r²SCAN+D4 run on HfTeSe [P21/m] finished: K_0 = 25 GPa
r2SCAN meta-GGA run on hexagonal Hf2InN [P6_3/mmc, no. 194], isolated As impurity finished: solution energy of As on the N site = 0.02 eV, enthalpy of solution of As substituting for N at the solubility limit = 2.18 eV, ΔV per As-for-N substitution = 18.7 Å³
r²SCAN+rVV10 run on orthorhombic MgGeN2 [Pna2_1, no. 33] finished: formation energy = -0.79 eV per atom
r2SCAN meta-GGA run on tetragonal Mn9Ga7 [P4mm, no. 99] finished: rigidity modulus = 61 GPa, Young's modulus = 150 GPa
r²SCAN+rVV10 run on Ti4SnO10 [P42/mnm] finished: stabilisation energy of the self-trapped hole relative to the delocalised hole = 0.09 eV, depth of the in-gap state of the self-trapped hole = 0.54 eV
RPBE run on tetragonal MnCo5Ga2(100) slab [I4/mmm, no. 139] finished: RPBE ΔE_ads(*O) = -0.28 eV
HSE06, as a correction to r²SCAN+rVV10 run on trigonal Mg2ZnO3(10-12) slab [P-3m1, no. 164] finished: HSE06 ionization potential = 6.01 eV, EA (HSE06) = 0.97 eV
HSE06 hybrid DFT run on monoclinic KY4Cu3W8O32 [C2, no. 5] finished: calculated SOC-corrected band gap = 2.53 eV, theoretical density = 6.93 g/cm3, formation energy with respect to competing phases = 59 meV/atom
r²SCAN+rVV10 run on MgIn2N2 [P63/mmc] finished: formation energy = -0.41 eV per atom
HSE06+D3 run on CsTaSBr4 [C2] finished: calculated lowest direct bandgap = 3.21 eV, calculated SOC-corrected band gap = 2.97 eV, theoretical density = 5.07 g/cm3, formation energy with respect to competing phases = 44 meV/atom
r2SCAN meta-GGA run on hexagonal Hf35Ir [P-6m2, no. 187], non-spin-polarized finished: theoretical density = 13.49 g/cm3, atomisation energy per atom = 6.39 eV per atom, Fermi-level density of states = 0.752 per eV per atom
r²SCAN+rVV10 run on Sc5Se3 [Pnma] finished: rigidity modulus = 36 GPa, Young's modulus = 94 GPa
DFT (PBEsol) run on tetragonal Rh2InGa(102) slab [P4/mmm, no. 123] finished: electron work function = 4.84 eV
r2SCAN meta-GGA run on MnFe6Co5 [Cmmm] finished: K_0 = 180 GPa
r2SCAN meta-GGA run on cubic Rh2TaGa(110) slab [Fm-3m, no. 225], slab: large finished: adsorption energy E_ads of H at the r2SCAN level = -0.70 eV, ΔE_CO* (r2SCAN) = -1.833 eV, r²SCAN adsorption energy difference ΔE_H − ΔE_CO = 1.14 eV
r2SCAN meta-GGA run on tetragonal HfCuGe2(112) slab [P4/nmm, no. 129] (remark: on (112), with the saddle 0.27 eV below the gas) finished: r2SCAN CO2(g) dissociative chemisorption barrier = 0.00 eV
r²SCAN+rVV10 run on Sc3Mg3In2 [P4/mmm], no spin finished: theoretical density = 4.05 g/cm3, atomisation energy per atom = 3.18 eV per atom, Fermi-level density of states = 0.783 per eV per atom
r²SCAN+D4 run on MoAs2O7 [P21/c] finished: theoretical density = 4.22 g/cm3, formation energy with respect to competing phases = 4 meV/atom
r2SCAN meta-GGA run on cubic VRh3(110) slab [Pm-3m, no. 221] finished: electron work function = 4.29 eV
r²SCAN, averaged at 300 K, over all directions run on gahnite (ZnAl2O4) finished: direction-averaged hole mass = 1.83 mₑ
r2SCAN meta-GGA run on Pt5SnSi [P4/mmm] finished: magnetization M = 0.00 μ_B/atom
r2SCAN meta-GGA run on Li2CuAlO4 [P2/m] finished: formation energy = -2.11 eV per atom
r2SCAN meta-GGA run on Ti3C2N [Immm] finished: rigidity modulus = 214 GPa, Young's modulus = 511 GPa
HSE06 hybrid DFT run on monoclinic YCuSe2 [P2_1/c, no. 14] finished: calculated band gap = 1.79 eV